| Crystal | System | Method | Remark | Smallest bond length d(Hf–O) [Å] | Longest Hf–O bond length [Å] | Interatomic distance of the Hf-O bond (substrate to adsorbate) [Å] |
|---|---|---|---|---|---|---|
| hydroxylated m-HfO<sub>2</sub>(001) at a bridging OH coverage of 7.6 nm⁻² | surface Hf atom (bonded to 6 O, and to O of the adsorbate; 1.0 Å below the adsorbate-free surface's top heavy atom) beside the adsorbed product of the step O-Hf(C5H5)(NMe2)2* + H2O → O-Hf(C5H5)(NMe2)(OH)* + HNMe2 (earlier: HfCp(NMe2)3 binds at O-H and loses NMe2 as HNMe2), adsorbed at a surface density of 0.95 × 10¹⁴ per cm² | r2SCAN+rVV10 | the product may have lower forms | 2.00 | 2.38 | 2.25 |